a slab model of the tetragonal HfO2 (110) surface (P42/nmc, free-standing, 6 cation layers) (orientation given for a 3.6 × 3.6 × 5.2 Å bulk cell, top and bottom each with 1 × (O exchanged for 2 F) per 26 Å²) was studied in HSE06 on r2SCAN+rVV10 geometries (remark: not checked against measurements; it may have no barrier to the lower form; only metastable; the k-mesh can miss a band edge), where its ionization energy of the surface with the higher vacuum level equals 9.07 eV, its ionization energy of the surface with the lower vacuum level equals 8.93 eV, its electron affinity (E_vac − EC), higher-E_vac face equals 3.33 eV, its electron affinity relative to the lower of the film's two vacuum levels equals 3.19 eV and its theoretical band-gap energy (counting any surface states) equals 5.7 eV.